DFT results

Task: estimate the r2SCAN result for InAgTeSe [Pc, #7] (P1 order with 50% unlike pairs).
Answer: energy relative to the I212121 order 5.488 meV/atom

Task: estimate the SevenNet-0 (machine-learned potential) result for AgGaSO [P1] (P1 order with 55% unlike pairs) (remark: doubtful: a label or description may not fit the structure that was computed).
Answer: energy relative to the I212121 order -1.069 meV/atom

Q: What does HSE06 give for CuAlSSe [Pc] (P1 order with 50% unlike pairs)?
A: The energy relative to the I212121 order is -1.582 meV/atom.

Task: estimate the PBEsol result for SnMgCSe [Pmm2, #25].
Answer: energy relative to the I212121 order -3.986 meV/atom

Task: estimate the HSE06 result for MgGeSbAs [P1, #1] (remark: doubtful: it includes the strain energy of another functional's geometry).
Answer: energy relative to the I212121 order 62.73 meV/atom

Q: What does PBEsol give for TiSSe [Cc]?
A: The energy relative to the I212121 order is -0.690 meV/atom.

Task: estimate the MS0 result for AlCuSTe [P1, #1] (remark: doubtful: it includes the strain energy of another functional's geometry).
Answer: energy relative to the I212121 order 45.58 meV/atom

Q: What does PBE0 give for CdGePSb [Pc] (P1 order with 50% unlike pairs) (remark: doubtful: it includes the strain energy of another functional's geometry)?
A: The energy relative to the I212121 order is 13.91 meV/atom.